HSE06 on r2SCAN geometries predicts that a Zn atom (bonded to 5 O; 3.88 Å from the defect) at interstitial H (charge -1; as H on metal; nearest metals Ga at 1.5 Å, Zn at 2.5 Å, In at 2.6 Å, Zn at 2.9 Å and In at 3.3 Å) in melt-quenched amorphous InGaZnO₄ (quench rate 270 K/ps) (remark: such values missed their lab check; a learned potential made the glass; usually not the lowest form at this charge) has a ⁶⁷Zn C_Q of 29.1 MHz.